Crystal; Space group; System; Theory; Calculated band gap E_g [eV]
RuPt; P4/mmm; ε_biax = +1.6% in the (001) plane, all other strains zero; WC; 0.0